DFT results

formula  space group  system  theory  La–O distance to the 3 nearest O neighbors [Å]  radial force constant k_r between La and each of its 3 nearest O neighbours [eV/Å²]  d(La–O) for the 4th nearest O atom [Å]  k_stretch(La–O) for the 4th nearest O [eV/Å²]
wurtzite BeO  P63mc  La on Be's site, charge +1  HSE06  2.11  16.4  2.13  15.1